Simulation summary

With DFT-PBEsol, we obtain for a neutral native selenium interstitial in PdSe2 [Pa-3, no. 205] (cell size N_atoms = 24) a density of states within about 0.4 eV of the Fermi energy of 0.493 states/eV per atom.